Computed values

Crystal & Space group & System & Functional & Remark & Result \\
\hline
WAl5 & P6322 & (10-10) surface, outer planes as cut: Al4/Al3W/Al3W/Al4 at depths of 0.0/1.4/2.8/4.2 Å & optB88-vdW//rev-vdW-DF2 & not checked against measurements & work function Φ 4.0 eV \\
nickel monoaluminide & Pm$\bar{3}$m & Cl interstitial & LAK + defect scattering theory & not checked against measurements & residual resistivity increase per at.% of defects, dilute limit 15.0 μΩ cm per at.% \\
the reaction CH2CHCC* → CHCHCC* + H* on Mo(321) & - & - & rev-vdW-DF2 & this method missed its lab check & intrinsic activation energy of the surface step, from the adsorbed reactant 0.55 eV \\
surface step SiIOC(CH$_3$)(CHC(CH$_3$)(O))* → acac* + SiI* on the Ni/Si-terminated NiSi(111) surface & - & acac: acetylacetonate & RPBE//rev-vdW-DF2 & the barrier may be too low, as DFT didn't follow the whole path & intrinsic activation energy of the surface step, from the adsorbed reactant 0.35 eV \\
a-InGaZnO$_4$ at a low density of 5.24 g/cm³ & - & O atom (bonded to 2 In and 2 Zn; to 2 In and 1 Zn without the defect; 3.28 Å from the defect) at an O vacancy holding two H (charge +2; as one H on metal and a hydroxyl; the missing O was bonded to 2 In and 2 Zn; nearest metals Zn at 1.9 Å, Zn at 2.0 Å, In at 2.3 Å, In at 2.7 Å and Ga at 3.5 Å) & LAK on r2SCAN geometries & such values missed their lab check; a learned potential made the glass & electric quadrupole coupling constant C_Q of the O-17 nucleus -1.80 MHz \\
Ni_3 cluster on α-cristobalite SiO$_2$(101) with 4.9 single silanols per nm² & - & - & r2SCAN+rVV10 & this method missed its lab check; reactions weren't searched for, so a lower one may exist & ΔE (surface-bond-breaking vs lowest-energy intact configuration) -1.74 eV \\
amorphous Si$_3$N$_4$ with 4.3 NH$_2$ and 4.3 NH per 100 Å² of surface & - & reaction [C6H5S]* + Mo(CO)6 → [C6H5S]Mo(CO)5* + CO at a full inhibitor layer of benzenethiol (bound by PhSH + NH2* → C6H5S* + NH3; 3.4 per nm²), simulation cell cross-section 1.16 nm² & optB88-vdW//r2SCAN+rVV10 & not checked against measurements; its edge-sharing tetrahedra may be unusually reactive; one patch of a glass that a learned potential made; the separated products may be too high; the slab has a lower form & net reaction energy with reactants and products at infinite separation 1.60 eV \\
amorphous HfO2 with 6.7 OH per nm² & - & (cyclopentadienyl)tris(dimethylamido)hafnium adsorbed on a full inhibitor layer of aniline (bound by aniline + OH* → C6H6N* + H2O; 4.2 per nm²), 1.19 nm² cell & HSE06-D3(BJ)//r2SCAN+rVV10 & not checked against measurements; one patch of a glass that a learned potential made & molecular adsorption energy, E(surface + molecule) − E(surface) − E(molecule) -0.79 eV \\